Computed values

MACE-MPA-0 (machine-learned potential) gives the Ta-Co-Cu compound Ta₃Co₂Cu₃ (P6̄2m) a bulk modulus B of 165 GPa.

r2SCAN gives the Ta-Pd-Ga compound TaPd₉Ga₂ (P4/mmm) a D(E) averaged from about 0.4 eV below to about 0.4 eV above E_F of 0.434 states/eV per atom.

WC gives Pt5SnP (P4/mmm) a D(E) averaged from about 0.2 eV below to about 0.2 eV above E_F of 0.364 states/eV per atom.

OFR2 predicts that Pb₂ScBiSn₂O₉ (Cmmm) has an average electron effective mass of 0.42 m_e.

r2SCAN gives the tungsten silicide W₃Si₂ (P4/mbm) (ε_biax = -2% in the (001) plane) a perpendicular strain ε_⊥ along the (001) normal of 2.609 %.

N12-SX gives the Hf-Zr-Al compound Hf₂Zr₂Al₃ (P6/mmm) (ε_biax = +2% in the (0001) plane) a D(E) averaged from about 0.2 eV below to about 0.2 eV above E_F of 0.279 states/eV per atom.

HSE06+D3 gives YAlCl6 (C2) (+2% biaxial strain in the (001) plane, other dimensions held) (remark: doubtful) a harmonic mean of the directional hole effective masses of 2.961 m_e.

PET-OMat-S (machine-learned potential) gives Au₂CdGeTe₄ (I4̄2m) a heat of formation of -0.15 eV per atom.

r2SCAN predicts that the La-Mn-Al compound LaMnAl₆ (P4/mmm) has an average volume per atom of 19.6 Å³/atom.

SevenNet-0 (machine-learned potential) predicts that the Ni-In compound Ni₂In₃ (P3̄m1) ([112̄0] axis strained uniaxially by -0.75%) has an E_strain of 0.171 meV/atom and a uniaxial stress (tension positive) of -0.386 GPa.

r2SCAN predicts that Ag₂CdGeSeTe₃ (Ama2) has an average volume per atom of 30.8 Å³/atom.

revTPSS gives the Nb-Pt compound Nb₃Pt₂ (P6₃/mmc) a D(E) averaged from about 0.2 eV below to about 0.2 eV above E_F of 0.897 states/eV per atom.

r2SCAN gives BaSrZnLaTe₄ (P2/m) a density of 5.473 g/cc, an average nearest-neighbour interatomic distance of 3.196 Å, an a-axis length of 8.011 Å, a cell length b of 4.628 Å, a length of lattice vector c of 8.143 Å and a β angle of the conventional unit cell of 109.2 °.

HSE06 predicts that Hf2CoNiSi4 (Pm) (on the lattice of Ti2CoNiSi4) has a D(E) averaged from about 0.2 eV below to about 0.2 eV above E_F of 0.242 states/eV per atom.

PBEsol predicts that Hg7O3Cl2 (Pbcm) (-1% biaxial strain in the (001) plane) (remark: without LO-TO splitting) has a highest phonon wavenumber at q = 0 (without LO–TO splitting) of 568 cm^-1.

PBEsol gives Ti₂AlC MAX phase ([11̄00] axis strained uniaxially by -2%) an average volume per atom of 13.5 Å³/atom.